Calculated properties

1. triclinic C₂₀H₁₈F₈I₂N₄O₂ (No. 2): r2SCAN+rVV10 electron density-of-states effective mass 7.0 m0, effective conduction band density of states (300 K) 4.7e+20 cm^-3, gap to the next-higher conduction band 0.01 eV, hole effective mass mh* 11 m0, hole DOS effective mass 6.7 m0, effective density of states for holes at room temperature 4.4e+20 cm^-3
2. triclinic Pm₃AuO₆ (No. 2): DFT (r2SCAN) average Bader charge of Pm 2.19 e, average Bader charge of Au 1.09 e, average Bader charge of O -1.28 e
3. orthorhombic Sr₃GeS₄ (No. 31): r2SCAN+rVV10 electron effective mass 0.40 m0
4. trigonal TlBaScCl₆ (No. 163): r2SCAN+rVV10 average Bader charge of Tl 0.78 e, average Bader charge of Ba 1.64 e, average Bader charge of Sc 2.02 e, average Bader charge of Cl -0.74 e
5. monoclinic Cs₂LiF₃ (No. 12): DFT (r2SCAN) electron m* at 9° relative to the a–b plane normal 0.50 m0, electron mass transverse to that direction 0.47 m0
6. orthorhombic C₁₀H₁₀AgClN₄O₄S (No. 18): r2SCAN+rVV10 a-axis electron effective mass 2.3 m0, me* along b 26 m0, electron m* (∥ c) 32 m0
7. tetragonal Pt₇InP₂ (No. 139): DFT (r2SCAN) ε1 at 633 nm -0.87, ε″(633 nm) 21
8. triclinic CuPt₂F₁₂ (No. 2): r2SCAN+rVV10 elastic tensor component C11 63.0 GPa, elastic tensor component C12 24.3 GPa, elastic tensor component C13 20.2 GPa, elastic tensor component C22 80.8 GPa, elastic tensor component C23 27.2 GPa, elastic tensor component C33 56.9 GPa